Calculations on TiNb5Ir2 (P-4m2) with r²SCAN yield a density of electronic states g(E) within roughly 0.2 eV on either side of the Fermi level of 0.575 states/eV per atom.
Calculations on Fe3Sn2 (R-3m) (-1.5% biaxial strain parallel to (0001)) with PBEsol yield an a of 5.169 angstrom, a unit-cell parameter c of 19.60 angstrom, a mass per unit volume of 8.894 g/cm3, an average distance from each atom to its closest neighbor of 2.552 angstrom, a shortest Fe–neighbor distance in the first coordination shell of 2.497 angstrom and a longest Fe–X distance (X = first-shell neighbor) of 2.730 angstrom. When unstrained Fe3Sn2 (rhombohedral, R-3m) is measured, a = 5.344, c = 19.845 Å.